When rhombohedral AlBi₂O₆Sc (R3, #146) is calculated with PBEsol, the V/N is 12.2 Å³/atom.
We ran PBEsol on orthorhombic HfIn₆Zr₅ (Immm, #71) and found that its calculated band gap is 0.00 eV.
We ran r2SCAN on rhombohedral ordered CdAl₀.₂₅Ga₀.₇₅BiTe (R3m, #160) and found that its V/N is 33.6 Å³/atom.
We ran PBEsol on the (100) surface of Ba2Mn3As2O2 (I4/mmm) (3.9 Å film) (remark: not the ground state) and found that its average nearest-neighbor distance ⟨d_NN⟩ is 2.280 Å, its height difference between the highest and lowest nuclei in the film is 3.083 Å and its shortest interatomic distance is 1.957 Å.
When tetragonal ordered Cs₁.₅Rb₀.₅S (P4̄m2, #115) is calculated with HSE06, the calculated widest band gap in the vicinity of the Fermi level is 2.772 eV and the calculated energy gap between occupied and unoccupied states is 2.772 eV.
When the (10-11) surface of KSnF3 (R-3) (21.4 Å film) is calculated with HSE06, the γ_surf is 0.23 J/m^2.
We ran MACE-MPA-0 (machine-learned potential) on a neutral Ti-on-Si antisite (Ti_Si) in tetragonal CoSiTi (P4/nmm, #129) (24-atom cell, from the pure elements) and found that its formation energy is 2.82 eV.
We ran HISS on the (10-10) surface of Pb3Sn3S2Se4 (P-3m1) (3.6 Å film) and found that its electron affinity χ is 3.68 eV.
We ran PET-OMat-S (machine-learned potential) on tetragonal ordered Hf₀.₂₅Zr₀.₅Ti₀.₂₅N (P4mm, #99) and found that its c44 is 107.3 GPa, its ν_VRH is 0.265, its speed of sound (longitudinal, polycrystalline) is 7.119 km s⁻¹, its transverse wave speed c_T in a polycrystalline solid is 4.027 km s⁻¹ and its Debye temperature (elastic) is 591.0 K.
When a neutral F vacancy (3-fold site) in AgNi2GaF8 (Cmmm) (24-atom cell) is calculated with r2SCAN, the mean radial displacement of the defect's first coordination shell (positive outward) is 0.084 Å and the displacement d_max of the most displaced host atom is 0.211 Å.
When orthorhombic Bi₂O₆Se(110) (Ccce, #68) (8.0 Å film) is calculated with HSE06, the electron affinity χ is 3.47 eV.
When a Se-for-Si substitution (Se_Si) in chalcopyrite-type zinc silicon diphosphide (1 in 8) is calculated with r2SCAN, the calculated widest band gap in the vicinity of the Fermi level is 0.408 eV and the calculated energy gap between occupied and unoccupied states is 0.408 eV. In experiments on undoped ZnSiP2 (I-42d), the band gap is 2.13 eV (77 K, pseudodirect, possibly indirect or defect-related; E perpendicular to c, absorption).
We ran MVS on rhombohedral Ag₂CSc₂(101̄1) (R3̄m, #166) (11.2 Å film) (remark: doubtful: the cells may differ in a second way, such as a distortion that only some of them made, so their differences needn't come from the stated change) and found that its electron work function is 2.97 eV.
When a Mo-for-Pt substitution (Mo_Pt) in cubic CoPt₃ (Pm3̄m, #221) (1 in 24) is calculated with r2SCAN (remark: doubtful), the DOS within ~0.4 eV of E_F is 0.769 states/eV per atom, the spin polarization near the Fermi level is -27.46 %, the M_tot per cell is 20.59 μ_B and the max. atomic spin moment m_s is 2.209 μ_B.
When hexagonal Al₂Pt₃Sc(101̄0) (P6₃/mmc, #194) (7.4 Å film) is calculated with r2SCAN+SOC (remark: doubtful: it includes the strain energy of another functional's geometry), the γ_surf is 2.03 J/m^2.
When an Ag-for-Cu substitution (Ag_Cu) in monoclinic CuMg₅O₆ (C2/m, #12) (1 in 4) is calculated with r2SCAN, the unit-cell edge length a is 5.276 Å, the unit cell dimension b is 8.842 Å, the lattice parameter c is 5.280 Å, the average of the 4 shortest interatomic distances from the doping site is 2.172 Å and the ΔV_atom/V_atom is 1.653 %.
We ran PBEsol+SOC on tetragonal CuFe₂Ni₃(110) (P4/mmm, #123) (3.5 Å film) and found that its electron work function is 4.73 eV.
We ran PBEsol on a neutral Ga vacancy defect (Vac_Ga) (9-fold site) in trigonal Co₂Ga₄Hf₃ (P3, #143) (27-atom cell, from the pure elements) and found that its formation energy is 1.71 eV.
We ran r2SCAN+D3(BJ) on Sc6Ga2O (Fm-3m) and found that its DOS within ~0.4 eV of E_F is 0.973 states/eV per atom.
When a neutral I vacancy defect (Vac_I) in tetragonal I₄K₂Te (I4/mmm, #139) (28-atom cell, from the pure elements) is calculated with PET-OMat-S (machine-learned potential), the formation energy is 1.63 eV.
When Ir substituting for Ag in chalcopyrite AgInSe2 (I-42d) (1 in 8) is calculated with SCAN+rVV10 (remark: doubtful: it includes the strain energy of another functional's geometry), the ΔE_sub is 2.76 eV.
When rhombohedral F₆NiPd(101̄0) (R3̄, #148) (7.1 Å film) is calculated with r2SCAN, the γ_surf is 1.18 J/m^2.
We ran r2SCAN on tetragonal NiRu₄Y₅(110) (P4/mmm, #123) (4.8 Å film) and found that its electron work function is 2.98 eV.
When tetragonal Au₂RhSc(100) (I4̄m2, #119) (8.1 Å film) is calculated with BLYP, the DOS within ~0.2 eV of E_F is 0.393 states/eV per atom.